| formula | space group | system | theory | remark | result |
|---|---|---|---|---|---|
| gaseous FeBr(CO)3 | - | name: bromotricarbonyliron | G0W0@ωB97X-D3(BJ)//ωB97X-D3(BJ) | not checked against measurements; a ground state's spin is unsure | ionisation energy of occupied level 1, counted from the highest, degenerate levels grouped 8.5 eV; ionisation energy of occupied level 2, counted from the highest, degenerate levels grouped 8.7 eV; ionisation energy of occupied level 3, counted from the highest, degenerate levels grouped 8.8 eV; ionisation energy of occupied level 4, counted from the highest, degenerate levels grouped 9.1 eV; ionisation energy of occupied level 5, counted from the highest, degenerate levels grouped 9.2 eV; ionisation energy of occupied level 6, counted from the highest, degenerate levels grouped 9.4 eV |
| reaction SiH3N(CH3)2* → N(CH3)2* + SiH3* on Si-terminated MnP-type RhSi(011) (axes b < a < c) precovered with 3.8 CH2CHCH2 per nm² | - | 1.58 nm² surface supercell | rev-vdW-DF2 | this method missed its lab check on clean surfaces' barriers; the layer rearranges into a higher form than its reference, and a lower one may exist; an adsorbed state may be short-lived; it may split as it lands; the layer has a lower arrangement that the search missed; only an estimate, as no saddle converged | reaction barrier measured from the adsorbed reactant 0.12 eV |
| rhombohedral lanthanum aluminium oxide | R$\bar{3}$c | N–vacancy complex (NO–VAl), q = +2 | r2SCAN | - | O Bader charge averaged over 2 atoms located 3.1 Å from the center of the defect -1.56 e; Bader charge on a single O atom at 3.3 Å from the defect centre -1.45 e; Bader charge on a single Al atom at 4.0 Å from the defect centre 2.50 e; Bader charge on a single La atom at 4.1 Å from the defect centre 2.15 e; Bader charge on a single O atom at 4.4 Å from the defect centre -1.58 e |
| oxidative attack of H$_2$O$_2$ together with NH$_3$ on the Si–Si bond of the silicon model cluster SiH$_2$F-SiH$_3$ in water | - | 3 additional explicit waters, 1 M preassociated etchant, alternative (not the lowest) path, multistep oxidation | r2SCAN-D4/SMD//B3LYP-D4 | this method missed its lab check | effective activation Gibbs energy at 25 °C (maximum rise above the lowest preceding minimum, reactants included) 20.5 kJ mol⁻¹ |
| reaction Zr(CH3CH(CH2)CH3)CpCl2* + H* → ZrCpCl2* + CH3CH(CH3)CH3* on Al-terminated D023-ZrAl3(110) | - | - | rev-vdW-DF2 | this method puts whole depositions too far uphill | ΔE$_r$ (each adsorbed species calculated separately) -0.99 eV |
| OH-terminated amorphous InGaZnO$_4$ (6.9 OH nm⁻²) | - | band of the O-H stretch of OH bonded to two Zn (one mode per cell) at the reacting site before the step O-H* + MoO2Cl2 → O-MoO2Cl* + HCl, 1.2 nm² supercell | r2SCAN+rVV10 | not checked against measurements; one small patch, and a learned potential made the glass | I$_{IR}$ per cell (E ⊥ surface) 14 km/mol |
| SrTiO$_3$ with an amorphous structure | - | reaction Ti-O + NH3 → Ti-NH2 + H-O of one molecule with one Ti-O bond, at one 1.92 Å bond picked as typical, with the attacked Ti bonded to 5 O, and the leaving O to 3 Ti and 2 Sr at angles of 84°, 92°, 102° and 114° to the bond | PBE0-D3(BJ) on r2SCAN+rVV10 geometries | a learned potential made the glass; the attacked bond doesn't fully break | calculated HOMO–LUMO gap of the transition-state cell at Γ 5.47 eV; calculated Γ-point band gap of the product supercell 5.47 eV |
| P at the Ru(0001)/N-terminated wurtzite AlN(000$\bar{1}$) coincidence interface | - | solute coverage 1 atom per 0.76 nm², 4:3 coincidence cell, 30° rotation, AlN strained 0.5% and 0.5% | r2SCAN | this method missed its lab check; an idealized interface, with no sites tried inside the AlN; includes a transfer of charge that parted faces wouldn't have | ΔW$_{sep}$ per solute atom (Rice-Wang), solute on the AlN fracture surface, negative for embrittlement -1.39 eV; solute-induced change in the work of separation per unit area, with the solute left on the AlN fracture surface -0.29 J/m^2 |